Simulation summary

dielectric-dependent r2SCAN hybrid on r2SCAN geometries predicts that interstitial Mg at the Lomer edge dislocation in Si (Fd-3m) (Burgers vector 1/2⟨110⟩, line along ⟨110⟩, glide plane (001), core structure: 5/7 ring, one defect per 15.4 Å of line) (remark: the same calculation in r2SCAN missed its lab check; the crystal between the cell's cores is strongly sheared) has a defect–dislocation binding energy at midgap E$_F$, q = +1 at the core and q = +2 in the bulk, positive for attraction of 1.00 eV.